First-principles data

r²SCAN+rVV10 predicts that one O atom on free-standing monolayer h-BN with a four-atom hole (one N and its three neighbours) (in the landing configuration) (remark: bonds of the sheet break open) has a calculated band gap at Γ for a periodic sheet of 68 atoms of 1.29 eV. r²SCAN+rVV10 predicts that the band of the Mo-O stretch of O bonded to Mo and two Ru (one mode per cell) at the reacting site after the step MoO2Cl2 → MoO2Cl* + Cl* on Ru(0001)-(2×2)-O (hcp hollow, 1/4 ML) (in-plane cell area of 1.0 nm²) (remark: such values missed their lab check in r2SCAN+rVV10; the product may have lower forms) has a harm. freq. of 543 cm-1. TASK gives N substituting for O near the a-SiO2/a-InGaZnO4 interface (5.5 Å deep in the a-SiO2 layer measured from interface 1, bonded to 2 Si) (remark: one site in one model; includes a wider rearrangement of the stack; not converged with the cell's size; an unsure charge correction; the same calculation in HSE06 missed its lab check) an effective Hubbard correlation energy U of the defect at charge +4 of -0.48 eV, an effective Hubbard correlation energy U of the defect at charge +3 of 1.23 eV and an effective Hubbard correlation energy U of the defect at charge +2 of 0.03 eV. r2SCAN meta-GGA gives N at a vacancy trap on the C sublattice of W2C (No. 162) (energetically preferred C site, 6 W in the coordination shell of N) a QTAIM atomic charge q(N) of -1.68 e and a V_Bader(N) of 8.5 Å3. r²SCAN with half a core hole predicts that an O atom (neighbours Ga at 1.87 Å (which has 4 O), Ga at 1.95 Å (4 O), Ga at 1.97 Å (5 O), In at 2.44 Å (6 O)) in amorphous indium-gallium oxide (2:1 In:Ga) (defect-free quenched configuration #7, spectral broadening 1 eV, measured ZnO peak used as the energy calibration standard) (remark: such values missed their lab check; a learned potential made the glass) has an O K-edge absorption onset at a cross section of 0.25 Mb of 532.92 eV, a centroid energy of the O K-edge absorption spectrum between 528 and 548 eV of 539.24 eV, an oxygen K-edge absorption peak energy (1st of 3 peaks) of 535.3 eV, an O K-edge XAS peak position (peak 2 of 3) of 538.8 eV and an oxygen K-edge NEXAFS peak position (3rd peak out of 3) of 540.3 eV. transition-state theory on RPBE//r²SCAN+rVV10 predicts that the etch step (*N)SiF3 + HF(g) + HF(g) → *NH + HF(g) + SiF4(g) (HF breaking the last Si-N back bond, with a second HF as the proton's relay; once the site has reacted with 2 HF) on β-Si3N4(0001) surface with 6.0 F atoms and 6.0 NH groups per nm² (simulation cell of 1.50 nm²) (remark: r2SCAN+rVV10 missed its lab check on barriers) has a log10 of the rate constant in s⁻¹ for passage from the adsorbed state through the TS at 25 °C of -11.1 and a log10 of the rate constant in s⁻¹ for passage from the adsorbed state through the TS at 250 °C of -1.8. HSE06 (partly with r²SCAN force constants) + T-matrix gives H_{Se} in ZnSe (relaxed off-site H configuration, +1 charge state) (remark: not checked against measurements; the defect's scattering is probably a little low; a charged defect's resonance can depend on the cell's size) a lowest resonant phonon-scattering frequency, sharp or broad, from the scattering phase shifts of 2.3 THz. HSE06 hybrid DFT predicts that C on O's site with added F near the interface of amorphous Al2O3 on amorphous InGaZnO4 (1.2 Å into the amorphous InGaZnO4 from interface 1) (remark: one site in one model; includes a wider rearrangement of the stack; an unsure charge correction; its depth differs with its charge; not checked against measurements) has an Eb(F) referenced to F interstitial 6.3 Å inside a-InGaZnO4, bound > 0, EF = EV of a-InGaZnO4 of 1.13 eV, a binding energy relative to interstitial F 6.3 Å into amorphous InGaZnO4, bound positive, midgap Fermi level of amorphous InGaZnO4 of 1.13 eV and an Eb(F) referenced to F interstitial 6.3 Å inside a-InGaZnO4, bound > 0, EF = EC of a-InGaZnO4 of 1.04 eV.